V2N (space group No. 162), Ge_V, rich limits from the elemental reference phases or the onset of spontaneous vacancy formation, neglecting secondary compound phases by RPBE on r²SCAN geometries (remark: not checked against measurements) => solution energy (V-rich, Ge from bulk Ge) 3.34 eV, solution energy (N-rich, Ge from bulk Ge) 2.07 eV
Ni2Al3 (space group No. 164), substitutional vanadium on the Al site, lowest-energy inequivalent site, rich limits bounded by the elemental phases or spontaneous vacancy formation, competing compounds not considered by optB86b-vdW on r²SCAN geometries (remark: not checked against measurements) => solution energy (Ni-rich, V from bulk V) 0.66 eV, solution energy (Al-rich, V from bulk V) 1.69 eV
amorphous SiO2 with one OH group to six Si (modelled as Si36O75H6), one Cl2 molecule, at one cell's lowest site, centred 2.95 Å from the nearest atom of the undisturbed glass, closest contact Cl to O 2.91 Å by rev-vdW-DF2 on r²SCAN+rVV10 geometries (remark: not checked against measurements; the glass is a bond-switching model) => solution energy (from the free gas, negative if bound) -0.25 eV
ZrN (space group No. 225), Ge_N, rich limits from the elemental reference phases or the onset of spontaneous vacancy formation, neglecting secondary compound phases by optB86b-vdW on r²SCAN geometries (remark: not checked against measurements) => solution energy (Zr-rich, Ge from bulk Ge) 2.55 eV, solution energy (N-rich, Ge from bulk Ge) 5.37 eV
W (space group No. 223), Cl_i, most favorable site, Cl 5-fold coordinated to W, μ_Cl referenced to HCl consumed and H2 formed by r²SCAN+rVV10 on rescaled r²SCAN geometries (remark: not checked against measurements) => solution energy (without zero-point energy) 7.15 eV, solution energy (with zero-point energy from r2SCAN) 7.19 eV
NiSi (space group No. 62), I bound to the Si vacancy, I coordination: 6 Ni + 3 Si, incl. E_f of the Si vacancy, μ_I from I2(g), μ_Si from elemental Si by DFT (r2SCAN) (remark: not checked against measurements) => solution energy (without zero-point energy) 4.17 eV, solution energy (with zero-point energy) 4.20 eV
interstitial Cd in amorphous Si3N4, q = +1, EF = Eg/2 above the VBM, average of the lowest-energy sites of all cells by PBEsol on r²SCAN geometries (remark: not checked against measurements; a learned potential made the glass; the guest binds to a flaw of the glass in some cells; charge or spin leaves the guest in some cells) => solution energy (against bulk Cd) 1.82 eV, solution energy (against a free Cd atom) 0.62 eV
HfN (space group No. 225), Os_Hf by RPBE on r²SCAN geometries (remark: not checked against measurements) => solution energy (against bulk Os and bulk Hf) 5.15 eV
VSi2 (space group No. 180), Br bound to the V vacancy, Br coordination: 4 V + 8 Si, one Si shifted from Si site to V site, includes vacancy creation, Br source: HBr (H2 evolved), reference for removed V: pure element by DFT (r2SCAN) (remark: not checked against measurements) => solution energy (without zero-point energy) 7.92 eV, solution energy (with zero-point energy) 7.92 eV
ZrSi2 (space group No. 63), W_Si, lowest-energy inequivalent site, rich limits bounded by the elemental phases or spontaneous vacancy formation, competing compounds not considered by PBEsol on r²SCAN geometries (remark: not checked against measurements) => solution energy (Zr-rich, W from bulk W) 1.43 eV, solution energy (Si-rich, W from bulk W) 2.57 eV
Ni3Si (space group Pm-3m), W on Ni's site by DFT (r2SCAN) (remark: not checked against measurements) => solution energy (against bulk W and bulk Ni) 1.89 eV
an extra Ru atom in amorphous W50Si20N30, relaxed from the largest voids, mean over sites by PBEsol on r²SCAN geometries (remark: not checked against measurements; a learned potential made the glass; an estimate, as the glass settled further at some sites) => solution energy (against bulk Ru) 0.26 eV
Nb2N (space group No. 162), Cd_Nb by PBEsol on r²SCAN geometries (remark: not checked against measurements) => solution energy (against bulk Cd and bulk Nb) 3.18 eV
an extra Sr atom in phosphosilicate glass with one P to eight Si, charge 0, mean over cells' lowest sites by PBEsol on r²SCAN geometries (remark: not checked against measurements; the glass is a bond-switching model) => solution energy (against bulk Sr) -2.26 eV, solution energy (against a free Sr atom) -4.07 eV
Ti2AlC (space group P63/mmc), Sb on C's site by RPBE on r²SCAN geometries (remark: not checked against measurements) => solution energy (against bulk Sb and diamond) 6.39 eV
IrSi (space group Pnma), Co on Ir's site by optB86b-vdW on r²SCAN geometries (remark: not checked against measurements) => solution energy (against bulk Co and bulk Ir) 0.35 eV
OsAl (space group No. 221), K_Os, rich limits from the elemental reference phases or the onset of spontaneous vacancy formation, neglecting secondary compound phases by optB86b-vdW on r²SCAN geometries (remark: not checked against measurements) => solution energy (Os-rich, K from bulk K) 5.03 eV, solution energy (Al-rich, K from bulk K) 4.29 eV
RuO2 (space group No. 136), N bound to the O vacancy, relative to the defect-free crystal, N adjacent to 3 Ru, NH3 as N source and H2 as by-product, pure O as reservoir for the removed O by DFT (r2SCAN) (remark: not checked against measurements; run without spin, though r2SCAN would give the crystal moments) => solution energy (without zero-point energy) 3.48 eV, solution energy (with zero-point energy) 3.06 eV
HfC (space group No. 225), Mn_i by DFT (r2SCAN) (remark: not checked against measurements) => solution energy (against bulk Mn) 6.47 eV
HfB2 (space group No. 191), Nb_Hf by optB86b-vdW on r²SCAN geometries (remark: not checked against measurements; may not be converged with the cell's size) => solution energy (against bulk Nb and bulk Hf) 0.85 eV
interstitial Ir in organosilicate glass (SiCOH) with CH2 making up a quarter of the inter-silicon bridges, q = +1, EF = Eg/2 above the VBM, average of the lowest-energy sites of all cells by HSE06 on r²SCAN geometries (remark: not checked against measurements; the glass is a bond-switching model) => solution energy (against a free Ir atom) -2.41 eV
Ti2AlN (space group No. 194), Sc_Al by DFT (r2SCAN) (remark: not checked against measurements) => solution energy (against bulk Sc and bulk Al) 1.14 eV
W2C (space group No. 162), F bound to the C vacancy, lowest-energy C site, F coordinated by 6 W and 1 C, vacancy formation energy included, F from HF releasing H2, C referenced to the pure element by DFT (r2SCAN) (remark: not checked against measurements) => solution energy (without zero-point energy) 2.72 eV, solution energy (with zero-point energy) 2.66 eV
AuAl2 (space group No. 225), Ta_Al, rich limits from the elemental reference phases or the onset of spontaneous vacancy formation, neglecting secondary compound phases by optB86b-vdW on r²SCAN geometries (remark: not checked against measurements) => solution energy (Au-rich, Ta from bulk Ta) 1.37 eV, solution energy (Al-rich, Ta from bulk Ta) 2.03 eV